HSE06 hybrid DFT run on nitrided SiO2 on (001) silicon, added F atom (bonded to 1 Si at 1.60 Å; 0.1 Å into the amorphous SiO2 from the interface) at a Si dangling bond (backed by three Si) with added F (charge 0; 0.6 Å into the Si from the interface) in a stack (remark: one small model of the interface) finished: ground-state IAO charge of F = -0.53 e